DFT results

Compound	Symmetry	Case	Functional	Result
MnRu₂Si	Fm-3m	in the MnFe₂Si lattice	DFT (PBEsol)	electronic density of states near the Fermi level (within about 0.2 eV) 0.517 states/eV per atom; Fermi velocity averaged over the Fermi surface 3.633 10⁵ m/s; spin polarisation of the electronic states near the Fermi level 75.79 %; maximum site-projected spin moment 2.495 Bohr magnetons
TiSTe	-	2D sheet, uniaxial ΔL/L0 = +0.75% along the in-plane direction orthogonal to a shortest lattice vector	revPBE	electronic density of states near the Fermi level (within about 0.2 eV) 0.301 states/eV per atom; strain energy 0.319 meV atom⁻¹; uniaxial stress (tension positive) 0.409 N/m
NbMoS3Se	-	sheet, +1% biaxial strain in its plane	AM05	electronic density of states near the Fermi level (within about 0.2 eV) 0.538 states/eV per atom
NaSb	P4/mmm	in the NaPb lattice	PW91	electronic density of states near the Fermi level (within about 0.2 eV) 0.349 states/eV per atom; Fermi velocity averaged over the Fermi surface 10.88 10⁵ m/s